{"formula": "Ga5Al2As3Sb4", "sg": "R3m", "case": "tellurium at the antimony position (site 1 of 4), 25% Te", "xc": "PBEsol+D3", "theoretical energy of the lowest unoccupied state relative to the highest occupied state [eV]": 0.000}
{"formula": "tungsten disulfide (WS2)", "sg": "P6_3/mmc", "case": "neutral vacant tungsten site, 24-atom cell", "xc": "HSE06", "theoretical energy of the lowest unoccupied state relative to the highest occupied state [eV]": 0.107}
{"formula": "Ge2BiSb3Te8", "sg": "Pm", "xc": "AM05", "theoretical energy of the lowest unoccupied state relative to the highest occupied state [eV]": 0.000}
{"formula": "Cd3HgTe4", "sg": "R3m", "case": "antimony at the tellurium position (site 4 of 4), 1 in 16", "xc": "PBEsol", "theoretical energy of the lowest unoccupied state relative to the highest occupied state [eV]": 0.000}
{"formula": "Ga2Al3As3Sb2", "sg": "Cm", "case": "neutral vacant antimony site (next to 4 Al), 30-atom cell", "xc": "PBE+D3(BJ)", "remark": "doubtful: the moment doesn't fit the electron count, so bands are partly filled on this k-mesh", "theoretical energy of the lowest unoccupied state relative to the highest occupied state [eV]": 0.000}
{"formula": "Cd4S2SeTe", "sg": "R3m", "case": "neutral selenium-on-sulfur antisite (site 2 of 2), 32-atom cell", "xc": "WC", "theoretical energy of the lowest unoccupied state relative to the highest occupied state [eV]": 0.000}
{"formula": "MgZnSe2", "sg": "P3m1", "case": "neutral interstitial hydrogen atom, 36-atom cell", "xc": "HSE06", "theoretical energy of the lowest unoccupied state relative to the highest occupied state [eV]": 1.570, "total magnetization of the cell [Bohr magnetons]": 1, "largest atomic spin magnetic moment [Bohr magnetons]": 0.280}
{"formula": "BaCd2CSe", "sg": "P3m1", "case": "arsenic at the selenium position, under -1% of biaxial strain in the (0001) plane (on the ordered crystal's own axes), 1 in 6", "xc": "PBE", "theoretical energy of the lowest unoccupied state relative to the highest occupied state [eV]": 0.000}
{"formula": "GeSi3", "sg": "P3m1", "case": "neutral Ge vacancy (site 3 of 4), 48-atom cell", "xc": "HSE06", "remark": "doubtful: the moment doesn't fit the electron count, so bands are partly filled on this k-mesh", "theoretical energy of the lowest unoccupied state relative to the highest occupied state [eV]": 0.000, "total magnetization of the cell [Bohr magnetons]": 0.506, "largest atomic spin magnetic moment [Bohr magnetons]": 0.083}
{"formula": "Ca4In4SbAs3", "sg": "R3m", "xc": "HSE06", "theoretical energy of the lowest unoccupied state relative to the highest occupied state [eV]": 0.155}
{"formula": "In2GaSb2As", "sg": "Cm", "case": "Al substituting for Ga, 1 in 6", "xc": "HSE06", "theoretical energy of the lowest unoccupied state relative to the highest occupied state [eV]": 0.000}
{"formula": "2H-molybdenum ditelluride", "sg": "P6_3/mmc", "case": "neutral interstitial fluorine atom, under +2% of biaxial strain in the (0001) plane, 24-atom cell", "xc": "vdW-DF2", "theoretical energy of the lowest unoccupied state relative to the highest occupied state [eV]": 0.000}
{"formula": "Ge7Si", "sg": "P3m1", "xc": "PBEsol", "theoretical energy of the lowest unoccupied state relative to the highest occupied state [eV]": 0.000}
{"formula": "GeSb2STe3", "sg": "R3m", "case": "bismuth at the antimony position (next to 6 Te), 1 in 8", "xc": "rev-vdW-DF2", "theoretical energy of the lowest unoccupied state relative to the highest occupied state [eV]": 0.155}
{"formula": "Al2PAs", "sg": "P-4m2", "case": "neutral vacant arsenic site (site 2 of 2), 24-atom cell", "xc": "TASK", "theoretical energy of the lowest unoccupied state relative to the highest occupied state [eV]": 0.000}
{"formula": "In3P2As", "sg": "P3m1", "case": "zinc at the indium position (next to 1 As and 3 P), 1 in 12", "xc": "PBE", "theoretical energy of the lowest unoccupied state relative to the highest occupied state [eV]": 0.000}
{"formula": "Ge2CO2", "sg": "I-4m2", "case": "neutral Ge vacancy, 25-atom cell", "xc": "vdW-DF-cx", "theoretical energy of the lowest unoccupied state relative to the highest occupied state [eV]": 0.000}
{"formula": "Ti4GeC3", "sg": "P-43m", "case": "Sb substituting for Ge, 1 in 4", "xc": "LDA", "theoretical energy of the lowest unoccupied state relative to the highest occupied state [eV]": 0.000}
{"formula": "Ga2SeS", "sg": "P-6m2", "case": "antimony at the selenium position, 1 in 8", "xc": "r2SCAN+rVV10", "theoretical energy of the lowest unoccupied state relative to the highest occupied state [eV]": 0.000}
{"formula": "rock-salt lead telluride", "sg": "Fm-3m", "case": "neutral tellurium-on-lead antisite, 32-atom cell", "xc": "rev-vdW-DF2", "theoretical energy of the lowest unoccupied state relative to the highest occupied state [eV]": 0.000}
{"formula": "Ga3AsSb2", "sg": "Cmc2_1", "case": "silicon at the gallium position (site 2 of 3), 8.33% Si", "xc": "r2SCAN", "theoretical energy of the lowest unoccupied state relative to the highest occupied state [eV]": 0.000}
{"formula": "In2Ga4As5Sb", "sg": "P3m1", "xc": "r2SCANh", "remark": "doubtful: the step to a band edge, which was taken from another method's bands, may not hold here", "theoretical energy of the lowest unoccupied state relative to the highest occupied state [eV]": 0.072}
{"formula": "half-Heusler yttrium platinum antimonide", "xc": "PBE", "theoretical energy of the lowest unoccupied state relative to the highest occupied state [eV]": 0.094}
{"formula": "Ga3As2Sb", "sg": "P3m1", "case": "neutral antimony-on-arsenic antisite (site 2 of 4), 36-atom cell", "xc": "HSE03", "theoretical energy of the lowest unoccupied state relative to the highest occupied state [eV]": 0.000}
{"formula": "Li6LaYBi4", "sg": "P2/m", "case": "germanium at the bismuth position (next to 2 La, 7 Li and 1 Y), 1 in 8", "xc": "PBE", "theoretical energy of the lowest unoccupied state relative to the highest occupied state [eV]": 0.000}
{"formula": "NiBi2TiS6", "sg": "R3", "case": "Pb substituting for Bi (site 2 of 2), 1 in 8", "xc": "PBEsol", "remark": "not the ground state", "theoretical energy of the lowest unoccupied state relative to the highest occupied state [eV]": 0.000}
{"formula": "Ge9Si", "sg": "Cm", "xc": "PBEsol", "theoretical energy of the lowest unoccupied state relative to the highest occupied state [eV]": 0.131}
{"formula": "Sn2Sb2Te5", "sg": "R3m", "case": "magnesium at the antimony position (site 1 of 2), 12.5% Mg", "xc": "LAK", "theoretical energy of the lowest unoccupied state relative to the highest occupied state [eV]": 0.000}
{"formula": "Sn2Ge5Si", "sg": "P3m1", "xc": "PBEsol", "theoretical energy of the lowest unoccupied state relative to the highest occupied state [eV]": 0.000}
{"formula": "4H-germanium", "case": "substitutional arsenic (site 1 of 2), 1 in 32", "xc": "r2SCAN", "theoretical energy of the lowest unoccupied state relative to the highest occupied state [eV]": 0.000}
{"formula": "pyrochlore indium germanate", "case": "neutral interstitial copper atom, 44-atom cell", "xc": "revPBE+D3(BJ)", "theoretical energy of the lowest unoccupied state relative to the highest occupied state [eV]": 0.000}
{"formula": "In2Ga2PAs3", "sg": "R3m", "case": "neutral vacant arsenic site (next to 4 Ga), 32-atom cell", "xc": "PBE0", "remark": "doubtful", "theoretical energy of the lowest unoccupied state relative to the highest occupied state [eV]": 0.000, "total magnetization of the cell [Bohr magnetons]": 0.008, "largest atomic spin magnetic moment [Bohr magnetons]": 0.000}